## La2MoO6 (P21/c), neutral La interstitial, 36-atom cell
TM results
net μ_spin per cell: 1 μB
maximum spin magnetic moment on a single atom: 0.729 μB

## Rb4SSe (No. 166), Sr_Rb (10-fold site), 1-in-16 replacement
HSE06 results
net μ_spin per cell: 1 μB
maximum spin magnetic moment on a single atom: 0.072 μB

## RbCu2Br3 (No. 63), V_Cu^{0}, 24-atom supercell
r2SCAN+D3(BJ) results
net μ_spin per cell: 1 μB
maximum spin magnetic moment on a single atom: 0.146 μB

## Mg2Y3CrS8 (No. 166), Br_S (next to 1 Mg and 3 Y), 1-in-16 replacement
TASK results
net μ_spin per cell: 6.983 μB
maximum spin magnetic moment on a single atom: 3.684 μB

## AgBGeO4 (I-4), neutral B vacancy, 28-atom cell
mBJ results
net μ_spin per cell: 3 μB
maximum spin magnetic moment on a single atom: 0.400 μB

## CrPd14Te (No. 123), V_Pd^{0} (site 4 of 5), 32-atom supercell
HSE06 results
remark: doubtful
net μ_spin per cell: 3.623 μB

## Nb2O5 (P-1), Co substituting for Nb, 1 in 8
r2SCAN+rVV10 results
net μ_spin per cell: 4 μB
maximum spin magnetic moment on a single atom: 2.232 μB

## ZrGe2N4 (No. 9), Sc_Zr, 1-in-4 replacement
LDA results
net μ_spin per cell: 1 μB
maximum spin magnetic moment on a single atom: 0.624 μB

## Sr3InCrO6 (No. 167), Tl_In, 1-in-4 replacement
PBEsol results
remark: not the ground state
net μ_spin per cell: 12 μB
maximum spin magnetic moment on a single atom: 2.430 μB

## TiSiO4 (No. 216), H_i^{0}, 24-atom supercell
r2SCAN+D3(BJ) results
net μ_spin per cell: 1 μB
maximum spin magnetic moment on a single atom: 0.921 μB

## Mg8O2AsS5 (No. 9), middle dopant–dopant configuration
PBEsol results
net μ_spin per cell: 2 μB
maximum spin magnetic moment on a single atom: 0.435 μB
energy change ΔE on forming the pair from isolated defects: -0.133 eV

## alpha-MoO3 (No. 62), Au_Mo, 25% Au-doped
rev-vdW-DF2 results
net μ_spin per cell: 1.042 μB
maximum spin magnetic moment on a single atom: 0.559 μB

## ScAl2N3 (No. 8), F_i^{0}, 36-atom supercell
r2SCAN results
net μ_spin per cell: 1 μB
maximum spin magnetic moment on a single atom: 0.446 μB

## RbCrSe2 (No. 160), Cu_i^{0}, 28-atom supercell
optB88-vdW+U results
net μ_spin per cell: 22 μB
maximum spin magnetic moment on a single atom: 3.496 μB

## ZrNb2MoS8 (No. 156), Mo_Nb^{0} (site 2 of 2), 36-atom supercell
rVV10 results
remark: doubtful
net μ_spin per cell: 1.566 μB

## cubic perovskite SrSiO3, Sr_Si^{0}, 40-atom supercell
r2SCAN+rVV10 results
remark: doubtful
net μ_spin per cell: 1.997 μB